compound & space group & functional & energy above the mixture of competing phases (RPA) [meV atom⁻¹] \\
\hline
Ba$_3$Al$_2$Si$_3$ & P$\bar{6}$2m, hexagonal & the RPA on the rivals' mixture (on r2SCAN's orbitals) & 82 \\
Hg$_3$ZnS$_4$ & I$\bar{4}$2m, tetragonal & the RPA on the rivals' mixture (on r2SCAN's orbitals) & 44 \\